Computed values

compound & space group & system & theory & result \\
\hline
Na2MoO4 & Fd-3m & +1.5% biaxial strain in the (111) plane & GGA-PBE & E_strain 1.486 meV per atom; mean in-plane stress σ∥ (positive = tensile) 1.311 GPa \\
Hg6Si2O7 & - & sheet, uniaxial ε = +1.2% along the shortest lattice translation & GGA-PBE & E_strain 0.046 meV per atom; uniaxial stress (tension positive) 0.138 N/m \\
TaNbCN & P4/mmm & +1.2% (100) biaxial strain & PET-MAD-S 1.6 (machine-learned potential) & E_strain 4.150 meV per atom; mean in-plane stress σ∥ (positive = tensile) 4.846 GPa \\
BaAgAs & P63/mmc & +3% biaxial strain in the (10-10) plane & MACE-MPA-0 (machine-learned potential) & E_strain 12.25 meV per atom; mean in-plane stress σ∥ (positive = tensile) 2.186 GPa \\